First-principles data

compound & space group & method & remark & result \\
\hline
gallium antimonate & No. 13 & r²SCAN & doubtful & hole effective mass (harmonic mean over directions) 4.825 m_e \\
MgIn2 & P-62m & r²SCAN & - & e-ph resistivity at room temperature (I ∥ ab) 15.29 μΩ cm; c-axis electron-phonon resistivity at room temperature 15.68 μΩ cm; EPC constant λ 1.037; electronic mean free path at room temperature 5.980 nm \\